DFT results

compound	symmetry	case	experiment	theory	result
monoclinic RaNb<sub>2</sub>O<sub>6</sub>	P2<sub>1</sub>/c, monoclinic	(1 0 0) facet	-	r²SCAN	surface energy σ 0.79 J/m^2
monoclinic zirconium(III) chloride	C2/m, monoclinic	-	-	HSE06	computed band gap 1.27 eV
tetragonal AgPd<sub>3</sub>S<sub>4</sub>	P4<sub>2</sub>/m, tetragonal	-	-	r2SCAN, harmonic	r2SCAN wavenumber of the lowest Γ-point optical phonon (negative when imaginary) 69 cm-1; r2SCAN wavenumber of the highest optical mode at Γ excluding the non-analytical term 381 cm-1; r2SCAN minimum phonon frequency ω<sub>min</sub> over cell-doubling modes (< 0 if imaginary) 36 cm-1; r2SCAN imaginary soft-mode frequency (most negative value, 0 if none) 0 cm-1; highest phonon frequency calculated with r2SCAN 381 cm-1; average phonon frequency ⟨ω⟩ calculated with r2SCAN 216 cm-1
Y4NiRh3	Pm	-	-	r²SCAN	calculated density 7.18 g/cm3; decomposition energy (negative if stable) 32 meV per atom; cohesive energy per atom 5.40 eV per atom; DOS(E<sub>F</sub>) 0.46 per eV per atom
Pb7BiAl16Te32	I422	-	-	HSEsol	cell volume per atom 30.8 Å³/atom
Ga2AlN3	Imm2	(100) surface	-	r²SCAN	surface energy σ 2.20 J/m^2
triclinic Sr<sub>3</sub>Ga<sub>3</sub>N<sub>5</sub>	P-1, triclinic	-	density = 5.322 g/cm³ (triclinic, calculated from X-ray cell)	r²SCAN	calculated density 5.34 g/cm3; decomposition energy (negative if stable) -2 meV per atom; cohesive energy per atom 4.21 eV per atom
Hf2S	P63/mmc	-	-	r²SCAN	bulk modulus B<sub>0</sub> 140 GPa
cubic Sr<sub>2</sub>FeAlO<sub>6</sub>	Fm-3m, cubic	-	-	r²SCAN	cell volume per atom 10.7 Å³/atom
orthorhombic Mg<sub>3</sub>Te<sub>2</sub>Se	Cmc2<sub>1</sub>, orthorhombic	-	-	the study of doping limits (r2SCAN+rVV10, against HSE06's band edges)	p-type pinning level E<sub>pin</sub> − E<sub>VBM</sub> 0.31 eV; n-type doping limit (E<sub>CBM</sub> − E<sub>F</sub>) -0.18 eV
trigonal Ir<sub>2</sub>Al<sub>3</sub>	P-3m1, trigonal	-	-	r²SCAN	calculated density 10.00 g/cm3; decomposition energy (negative if stable) 93 meV per atom; cohesive energy per atom 5.86 eV per atom; DOS(E<sub>F</sub>) 0.55 per eV per atom
T2-MgAl<sub>2</sub>C<sub>2</sub>	P-3m1, trigonal	(0001) facet	-	r2SCAN+rVV10	surface energy σ 1.53 J/m^2